* AuIn4Y5 [No. 123]: r2SCAN mean net atomic charge of Y from Bader analysis 1.47 e, mean net atomic charge of Au from Bader analysis -1.79 e, mean net atomic charge of In from Bader analysis -1.39 e